DFT results

Formula	Space group	Case	Theory	Result
WAlO4	Cmmm, #65	-	PBEsol	density of states within about 0.2 eV of the Fermi level 0.218 states/eV per atom
ZnHg2O3	Cc	-	HSE06	calculated band gap 1.01 eV
MgZrRhZn	F-43m, #216	-	r2SCAN	volume 16.8 Å³ per atom
Ti4N3O	Cmmm, #65	same cell size and shape as Zr4N3O	HSE03+SOC	density of states within about 0.2 eV of the Fermi level 0.366 states/eV per atom